Computed values

HSE06 run on NiSi(001) film on Si(001) substrate, Pd on the Ni site at the interface, areal density 1.12 × 10¹⁴ cm⁻² (remark: the contact is strongly strained; an idealized interface; the same calculation in r2SCAN failed its lab check) finished: energy on the Ni site in the fourth atomic layer of NiSi relative to the main interface site = 0.00 eV, relative energy (Ni site in bulk-like NiSi vs. main interface site) = 0.37 eV
r²SCAN+rVV10 run on Pca21 HfO2(210) on P-6m2 WN(0001) (remark: an idealized interface; this method failed its lab check) finished: clamped-ion interfacial 1/C = 0.5 m²/F, interface contribution to EOT (frozen ions) = 0.2 angstrom
r²SCAN+rVV10 with HSE06 band edges run on B2 TbZn(110) contact on pyrochlore-type La2Zr2O7(110) (remark: this method failed a lab check: a barrier's change between two metals on one substrate; 4f levels left out) finished: Ec − EF at the interface = 1.16 eV, EF − Ev at the interface = 4.39 eV
r²SCAN with HSE06 band edges run on TaPt3/InAlAs2(110) (remark: this method failed its lab check) finished: Ec − EF at the interface = 0.63 eV, EF − Ev at the interface = 0.73 eV